Computed values

Calculations on SrCdBiF (P4/nmm) with HSE06 hybrid DFT yield an average volume per atom of 24.9 Å^3/atom. Calculations on Hg2SnSiP4 (I-4) with GGA-PBEsol yield an average volume per atom of 22.9 Å^3/atom. Calculations on PbS2 (Pa-3) with BEEF-vdW yield an average volume per atom of 28.9 Å^3/atom. Calculations on ScAgSSe (R-3m) with GGA-PBEsol yield an average volume per atom of 20.3 Å^3/atom.